DFT results

Al in place of Hf at the 180° domain wall on (010) in polar orthorhombic (Pca21) HfO2, with the tetragonal pattern kept and the polar layers in register, at +1% biaxial strain across the polar axis, charge -1, defect at (0, 0, 0) of the non-polar parent's cell, one defect per 53 Å² of wall by r2SCAN+rVV10 => shortest bond of Al (at its best place at the wall) 1.89 Å, Bader charge of Al (at its best place at the wall) 2.60 e, shortest bond of Al (in its preferred domain) 1.90 Å, Bader charge of Al (in its preferred domain) 2.60 e